{"formula": "V2Ti", "sg": "I4/mmm, tetragonal", "case": "(001) surface", "xc": "the study of adsorption in BEEF-vdW (on RPBE's structures)", "BEEF-vdW ensemble standard deviation of the CO adsorption energy [eV]": 0.25}